Calculated properties

Compound & Space group & Functional & ΔH_mix relative to YGaO3 (P63cm) and ScGaO3 (P63cm) [meV atom⁻¹] \\
\hline
Y2ScGa3O9 & P63 & DFT (r2SCAN) & -0.390 \\